Computed values

According to r2SCAN, NiCa₂Si (Pnma, orthorhombic) has a visible light transmittance of a film 10 nm thick of 44 %, a plasmonic quality factor −ε_1/ε_2 at 633 nm of 0.00, a reflectance (633 nm) of 37 %, a polarization-dependent reflectance difference (633 nm) of 5 points, an avg. imaginary dielectric constant from band-to-band transitions (800–2500 nm) of 21.9 and a spectrally averaged (700–1350 nm) volume-normalised absorption of a small nanosphere in water of 7.0 μm² per μm³. At the r2SCAN+rVV10 level, ZnScY (Pnma, orthorhombic) shows a visible light transmittance of a film 10 nm thick of 28 %, a plasmonic quality factor −ε_1/ε_2 at 633 nm of 0.06, a reflectance (633 nm) of 53 % and a polarization-dependent reflectance difference (633 nm) of 10 points. At the r2SCAN+rVV10 level, BiNiO3 (P21/c) shows a visible light transmittance of a film 10 nm thick of 55 %, a plasmonic quality factor −ε_1/ε_2 at 633 nm of 0.00, a reflectance (633 nm) of 31 %, a polarization-dependent reflectance difference (633 nm) of 4 points, an avg. imaginary dielectric constant from band-to-band transitions (800–2500 nm) of 18.2 and a spectrally averaged (700–1350 nm) volume-normalised absorption of a small nanosphere in water of 8.5 μm² per μm³. According to r2SCAN, PtHo₂Br₂ (R-3m, rhombohedral) has a visible light transmittance of a film 10 nm thick of 78 %, a plasmonic quality factor −ε_1/ε_2 at 633 nm of 0.00, a reflectance (633 nm) of 29 % and a polarization-dependent reflectance difference (633 nm) of 6 points. At the r2SCAN+rVV10 level, TiS (P-6m2, hexagonal) shows a visible light transmittance of a film 10 nm thick of 25 %, a plasmonic quality factor −ε_1/ε_2 at 1550 nm of 0.00, a reflectance (1550 nm) of 51 % and a polarization-dependent reflectance difference (1550 nm) of 4 points. According to r2SCAN, sylvanite (AuAgTe₄) has a visible light transmittance of a film 10 nm thick of 20 %, a plasmonic quality factor −ε_1/ε_2 at 633 nm of 0.00, a reflectance (633 nm) of 53 % and a polarization-dependent reflectance difference (633 nm) of 11 points. At the r2SCAN level, TiSe₅ (Cmcm, orthorhombic) shows a visible light transmittance of a film 10 nm thick of 40 %, a plasmonic quality factor −ε_1/ε_2 at 633 nm of 0.12, a reflectance (633 nm) of 52 % and a polarization-dependent reflectance difference (633 nm) of 32 points. At the r2SCAN+rVV10 level, CrReO4 (C2/m) shows a visible light transmittance of a film 10 nm thick of 57 %, a plasmonic quality factor −ε_1/ε_2 at 633 nm of 0.00, a reflectance (633 nm) of 34 %, a polarization-dependent reflectance difference (633 nm) of 25 points and an a* − b* of -4.9. At the r2SCAN+rVV10 level, TiCu₂Te₃ (C2/m, monoclinic) shows a visible light transmittance of a film 10 nm thick of 31 %, a plasmonic quality factor −ε_1/ε_2 at 1064 nm of 0.00, a reflectance (1064 nm) of 43 % and a polarization-dependent reflectance difference (1064 nm) of 5 points. According to r2SCAN+rVV10, HfTeS (P3m1) has a visible light transmittance of a film 10 nm thick of 45 %, a plasmonic quality factor −ε_1/ε_2 at 633 nm of 0.13, a reflectance (633 nm) of 54 %, a polarization-dependent reflectance difference (633 nm) of 31 points, an avg. imaginary dielectric constant from band-to-band transitions (800–2500 nm) of 5.6 and a spectrally averaged (700–1350 nm) volume-normalised absorption of a small nanosphere in water of 1.5 μm² per μm³. According to r2SCAN+rVV10, VTe₅ (Cmcm, orthorhombic) has a visible light transmittance of a film 10 nm thick of 36 %, a plasmonic quality factor −ε_1/ε_2 at 633 nm of 0.00, a reflectance (633 nm) of 45 %, a polarization-dependent reflectance difference (633 nm) of 26 points, an avg. imaginary dielectric constant from band-to-band transitions (800–2500 nm) of 36.5 and a spectrally averaged (700–1350 nm) volume-normalised absorption of a small nanosphere in water of 4.1 μm² per μm³. At the r2SCAN level, Sc₄C₂As (Cmcm, orthorhombic) shows a visible light transmittance of a film 10 nm thick of 34 %, a plasmonic quality factor −ε_1/ε_2 at 633 nm of 0.00, a reflectance (633 nm) of 40 %, a polarization-dependent reflectance difference (633 nm) of 8 points, an avg. imaginary dielectric constant from band-to-band transitions (800–2500 nm) of 12.1 and a spectrally averaged (700–1350 nm) volume-normalised absorption of a small nanosphere in water of 4.0 μm² per μm³.